Compound & Space group & Functional & Result \\
\hline
BaHgO2 & P-31m & HSEsol & calculated bandgap energy 3.29 eV \\
ZnGeAs2 (zinc germanium diarsenide) & Pm & rev-vdW-DF2 & magnetic moment 0.00 Bohr magnetons per atom \\